First-principles data

1. half-Heusler NiScSb, at 2.5 GPa: PET-OMat-S (machine-learned potential) volume 19 Å³/atom